DFT results

A Mg dopant on a Si site neighboring antisite Si on the C sublattice in 4H-carborundum (on the hexagonal site of Si and the quasi-cubic site of C, magnetic moment 2 μB at charge +2 and 1 μB at charge +1, metastable configuration at charge +2) was studied in DD-r2SCAN (remark: it has rearranged away from the named sites; one charge is never the lowest (negative U)), where its E(+1/+2) - E_VBM equals 0.92 eV and its E_CBM - E(+1/+2) equals 2.58 eV. Within rev-vdW-DF2, adsorbed I atom on C2H5-precovered Ru(0001), C2H5 precoverage 4.9 × 10¹⁴ cm⁻² (cell cross-section 1.02 nm^2) (remark: the layer has a lower arrangement that the search missed; the search may have missed a lower arrangement of the layer) is found to have a shortest adsorbate-to-substrate I–Ru bond distance of 2.73 angstrom.